Ba4Ge3O10 (space group I4/mmm, no. 139), ε_[110] = +0.75%, uniaxial
functional: DFT (PBEsol)
average volume per atom: 13.1 A^3/atom

NaCdP (space group P-6m2)
functional: PET-OMat-S (machine-learned potential)
average volume per atom: 25.3 A^3/atom

YZrTaO6 (space group P4_2nm, no. 102)
functional: r2SCAN meta-GGA
formation enthalpy: -3.54 eV/atom

RbHS (space group I4/m), on the lattice of CsHS
functional: r2SCAN meta-GGA
mean NN distance: 1.998 Å
average of the 4 shortest interatomic distances from the Rb site: 3.289 Å